Simulation summary

formula  symmetry  system  theory  remark  result
fluorite cerium dioxide  -  Se at the O position, at the chemical-potential limit giving the lowest formation energy, Δμ(Se) = 0 eV, Δμ(O) = -2.57 eV (elemental references)  r2SCAN with HSE06 band edges  an unsure finite-size correction; not checked against measurements  formation energy with Fermi level at valence band top (charge +6) -8.32 eV; formation energy with Fermi level at valence band top (charge +5) -5.70 eV
Al4Sb3As  #215  Li at the Al position, ordered compound, μ_i set to the pure elements  HSE06 hybrid DFT  not converged with the cell's size; not checked against measurements  formation energy with Fermi level at valence band top (charge 0) 1.79 eV
Al3InP4  #215  Cl at the P position, ordered alloy, under the most favorable growth conditions for the defect, Δμ_Cl = -2.17 eV and Δμ_P = -0.76 eV relative to the elemental phases  r2SCAN with HSE06 band edges  not checked against measurements  formation energy with Fermi level at valence band top (charge +2) -0.30 eV; formation energy with Fermi level at valence band top (charge 0) 3.05 eV; formation energy with Fermi level in mid gap 2.10 eV
zinc oxide (ZnO)  -  Pt interstitial, optimal growth conditions for doping, Pt at 0 eV on a chemical-potential scale where the pure element is 0  r2SCAN with HSE06 band edges  a lower state may be missing; not checked against measurements  formation energy with Fermi level at valence band top (charge +1) 2.75 eV; formation energy with Fermi level at valence band top (charge 0) 4.28 eV; formation energy with Fermi level in mid gap 4.03 eV
wurtzite cadmium selenide  -  K interstitial, K chemical potential of 0 eV relative to its elemental reference  r2SCAN+rVV10 with HSE06 band edges  a lower state may be missing; not checked against measurements  formation energy with Fermi level at valence band top (charge +1) -2.00 eV; formation energy with Fermi level in mid gap -1.20 eV
galena (PbS)  Fm-3m  Au on Pb's site, in the growth that favours it most, with chemical potentials relative to the elements of 0 eV for Au and -1.16 eV for Pb  r2SCAN+rVV10 with HSE06 band edges  not checked against measurements  formation energy with Fermi level at valence band top (charge +1) 1.51 eV; formation energy with Fermi level at valence band top (charge -1) 0.96 eV; formation energy with Fermi level in mid gap 0.55 eV
inverse spinel zinc orthostannate  #91  As at the Sn position, at the chemical-potential limit giving the lowest formation energy, Δμ(As) = -1.03 eV, Δμ(Sn) = -2.42 eV (elemental references)  r2SCAN with HSE06 band edges  not checked against measurements  formation energy with Fermi level at valence band top (charge +1) -2.12 eV; formation energy with Fermi level at valence band top (charge -1) 4.42 eV; formation energy with Fermi level in mid gap -0.48 eV
FeSi-type ruthenium monosilicide  -  Ag interstitial, optimal growth conditions for doping, Ag at 0 eV on a chemical-potential scale where the pure element is 0  r2SCAN with HSE06 band edges  an unsure finite-size correction; a lower state may be missing; not checked against measurements  formation energy with Fermi level at valence band top (charge 0) 7.01 eV; formation energy with Fermi level at valence band top (charge -1) 7.51 eV
Aurivillius-phase strontium bismuth tantalate  #36  As at the Ta position, at the chemical-potential limit giving the lowest formation energy, Δμ(As) = -0.15 eV, Δμ(Ta) = -5.87 eV (elemental references)  r2SCAN with HSE06 band edges + a polaron self-interaction correction  not checked against measurements  formation energy with Fermi level at valence band top (charge +1) 0.50 eV
BiSbTe3  P2/m  Mn on Sb's site, an ordered alloy, in the growth that favours it most, with chemical potentials relative to the elements of -1.18 eV for Mn and -0.21 eV for Sb  r2SCAN+rVV10 with HSE06 band edges  an unsure finite-size correction; not checked against measurements  formation energy with Fermi level at valence band top (charge -1) 0.45 eV; formation energy with Fermi level in mid gap 0.15 eV
monoclinic arsenic selenide  -  Sr at the As position, 4e site, 3 × Se at avg. 2.42 Å, most favorable growth limit for this defect, Δμ(Sr) = -4.79 eV, Δμ(As) = -0.34 eV vs. the elements  r2SCAN+rVV10 with HSE06 band edges  not checked against measurements  formation energy with Fermi level at valence band top (charge +3) 0.52 eV; formation energy with Fermi level at valence band top (charge +1) 0.63 eV; formation energy with Fermi level at valence band top (charge 0) 1.61 eV; formation energy with Fermi level at valence band top (charge -1) 2.21 eV; formation energy with Fermi level in mid gap 1.21 eV
Ga7AlAs8  F-43m  interstitial Si, an ordered alloy, in the growth that favours it most, with chemical potentials relative to the elements of 0 eV for Si  r2SCAN with HSE06 band edges  a lower state may be missing; the guest may have taken a host atom's site; an unsure finite-size correction; not checked against measurements  formation energy with Fermi level at valence band top (charge +4) 2.60 eV
Ge4Se3S  P-1  interstitial Ag, an ordered alloy, in the growth that favours it most, with chemical potentials relative to the elements of 0 eV for Ag  r2SCAN+rVV10 with HSE06 band edges  a lower state may be missing; the defect may not keep this charge in a larger cell; not checked against measurements  formation energy with Fermi level at valence band top (charge +3) 0.99 eV; formation energy with Fermi level at valence band top (charge +2) 0.65 eV
zircon-type ZrSiO4  -  Mo interstitial, Δμ_i = 0 for all elements, relative to the elemental phases  HSE06 hybrid DFT  a lower state may be missing; a hybrid suits this metal reservoir poorly; not checked against measurements  formation energy with Fermi level at valence band top (charge +1) 2.06 eV; formation energy with Fermi level at valence band top (charge 0) 6.98 eV; formation energy with Fermi level at valence band top (charge -2) 18.03 eV
zinc-blende GaAs  F-43m  F on As's site, in the growth that favours it most, with chemical potentials relative to the elements of -3.88 eV for F and -0.9 eV for As  r2SCAN with HSE06 band edges  not checked against measurements  formation energy with Fermi level at valence band top (charge -1) 3.69 eV; formation energy with Fermi level at valence band top (charge -3) 7.25 eV
indium antimonide (InSb)  -  Se at the Sb position, at the chemical-potential limit giving the lowest formation energy, Δμ(Se) = -1.31 eV, Δμ(Sb) = -0.41 eV (elemental references)  r2SCAN+rVV10 with HSE06 band edges + a hydrogenic model with r2SCAN's band mass  an unsure finite-size correction; not checked against measurements  formation energy with Fermi level at valence band top (charge 0) 0.34 eV
ZnMgO2  #26  Mn at the Zn position, ordered alloy, under the most favorable growth conditions for the defect, Δμ_Mn = -0.68 eV and Δμ_Zn = 0 eV relative to the elemental phases  r2SCAN with HSE06 band edges  the host itself is unstable; the chemical potentials are unsure; the defect may not keep this charge in a larger cell; an unsure finite-size correction; not checked against measurements  formation energy with Fermi level at valence band top (charge +3) -2.55 eV
gallium antimonide (GaSb)  -  Gd at the Ga position, at the chemical-potential limit giving the lowest formation energy, Δμ(Gd) = -2.83 eV, Δμ(Ga) = -0.42 eV (elemental references)  r2SCAN+rVV10 with HSE06 band edges  an unsure finite-size correction; the guest's 4f shell is frozen; not checked against measurements  formation energy with Fermi level at valence band top (charge 0) 2.35 eV; formation energy with Fermi level at valence band top (charge -1) 3.47 eV; formation energy with Fermi level at valence band top (charge -2) 4.85 eV; formation energy with Fermi level in mid gap 2.35 eV
GaAlSb2  P-4m2  Co on Ga's site, an ordered alloy, in the growth that favours it most, with chemical potentials relative to the elements of -0.6 eV for Co and -0.41 eV for Ga  r2SCAN+rVV10 with HSE06 band edges  not checked against measurements  formation energy with Fermi level at valence band top (charge 0) 2.11 eV; formation energy with Fermi level at valence band top (charge -1) 2.20 eV; formation energy with Fermi level at valence band top (charge -2) 3.49 eV; formation energy with Fermi level in mid gap 1.66 eV
Al2SbAs  P-4m2  interstitial Fe, an ordered alloy, in the growth that favours it most, with chemical potentials relative to the elements of -0.1 eV for Fe  r2SCAN+rVV10 with HSE06 band edges  a lower state may be missing; not checked against measurements  formation energy with Fermi level at valence band top (charge +2) 1.17 eV; formation energy with Fermi level at valence band top (charge +1) 1.14 eV; formation energy with Fermi level at valence band top (charge 0) 2.25 eV; formation energy with Fermi level in mid gap 1.80 eV
WO3  P21/c  Se on O's site, on the 4e site with 2 W neighbours at a mean 1.97 Å, in the growth that favours it most, with chemical potentials relative to the elements of 0 eV for Se and -2.3 eV for O  r2SCAN with HSE06 band edges  a lower state may be missing; an unsure finite-size correction; not checked against measurements  formation energy with Fermi level at valence band top (charge +6) -11.71 eV
rhombohedral yttrium oxyfluoride  #166  Be at the Y position, at the chemical-potential limit giving the lowest formation energy, Δμ(Be) = -4.85 eV, Δμ(Y) = -8.27 eV (elemental references)  r2SCAN with HSE06 band edges  not checked against measurements  formation energy with Fermi level at valence band top (charge +3) 0.39 eV; formation energy with Fermi level at valence band top (charge +2) 1.49 eV; formation energy with Fermi level at valence band top (charge +1) 2.36 eV; formation energy with Fermi level at valence band top (charge 0) 3.95 eV; formation energy with Fermi level at valence band top (charge -1) 5.25 eV; formation energy with Fermi level in mid gap 1.93 eV
MgZn3Se4  P-43m  Ca on Zn's site, an ordered alloy, in the growth that favours it most, with chemical potentials relative to the elements of -2.92 eV for Ca and 0 eV for Zn  r2SCAN with HSE06 band edges  not converged with the cell's size; not checked against measurements  formation energy with Fermi level at valence band top (charge 0) 1.11 eV; formation energy with Fermi level in mid gap 1.11 eV
luzonite Ga3AlAs4  P-43m  interstitial Li, an ordered alloy, in the growth that favours it most, with chemical potentials relative to the elements of -0.87 eV for Li  r2SCAN with HSE06 band edges + a hydrogenic model with r2SCAN's band mass  a lower state may be missing; not checked against measurements  formation energy with Fermi level at valence band top (charge 0) 1.30 eV